We ran r2SCAN on the 119Sn Mössbauer spectrum of monoclinic YCu2Sn2 (C2/m, #12) and found that its isomer shift against CaSnO3 or SnO2 (Sn) is 1.76 mm/s, its quadrupole splitting (Sn) is -1.41 mm/s, its field gradient Vzz (Sn) is 15.3 ×10²¹ V/m² and its field gradient's asymmetry (Sn) is 0.84.

When the 119Sn Mössbauer spectrum of TaNbSn4 (I4/mcm) is calculated with r2SCAN, the isomer shift against CaSnO3 or SnO2 (Sn) is 2.00 mm/s, the quadrupole splitting (Sn) is 1.67 mm/s, the field gradient Vzz (Sn) is -20.0 ×10²¹ V/m² and the field gradient's asymmetry (Sn) is 0.20.